Q: What does r²SCAN on HSE06 geometries give for interstitial Mo in 4H-SiC (P63mc) (4H polytype, charge +2, spin 1, about Cs symmetry, nucleus: Si with 4 C at 1.86 to 1.88 Å, 3.97 Å from the atom with the most spin) (remark: the ground state is unsure; the isotropic part lacks core polarization)?
A: The isotropic hyperfine interaction with the ²⁹Si nucleus is 6.02 MHz and the ²⁹Si dipolar hyperfine coupling T (A∥ = a_iso + 2T) is 0.14 MHz.